r²SCAN+U run on GeV3O9 (Cc) finished: K0 = 51 GPa